DFT results

Calculations on YSc2GaN4 (Pmmm) (at the lattice parameters of YSc2InN4) with HSEsol yield a computed band gap of 1.56 eV. Calculations on Cu2STe (P-4m2) with SCAN yield a computed band gap of 0.00 eV. With HISS, we obtain for LiLu2RuO6 (P2_1/c) (ε_[010] = -2.4%, uniaxial) a computed band gap of 3.22 eV. With r2SCAN-L, we obtain for TaPt2 (I4/mmm) a computed band gap of 0.00 eV. With DFT-r2SCAN, we obtain for CaCuAl4Ge2 (R-3m) (at the lattice parameters of CaAuAl4Ge2) a computed band gap of 0.00 eV. Calculations on NiCuTe (F-43m) with MGGAC yield a computed band gap of 0.00 eV. Calculations on ScRuCoIn (F-43m) with GAM yield a computed band gap of 0.00 eV. Calculations on Sb2GaP3 (R3) with WC yield a computed band gap of 0.00 eV. With AM05, we obtain for SbSO (I4/mmm) (ε_[110] = +2%, uniaxial) a computed band gap of 0.00 eV. Calculations on NaAgPtF6 (P312) with DFT-r2SCAN (remark: doubtful: two programs disagree under PBEsol) yield a computed band gap of 2.18 eV. Calculations on Zr3TiP2Te4 (Pm) with r2SCAN+rVV10 yield a computed band gap of 0.00 eV. Calculations on TiZr2V (F-43m) (at the lattice parameters of TiNb2V) with DFT-HSE06 yield a computed band gap of 0.00 eV.